Calculated properties

With non-SCC DFTB (tight binding), we obtain for 3C-silicon carbide [F-43m] (at 12 GPa) an enthalpy H with P63mc (form 1) taken as zero of -8.77 meV atom⁻¹.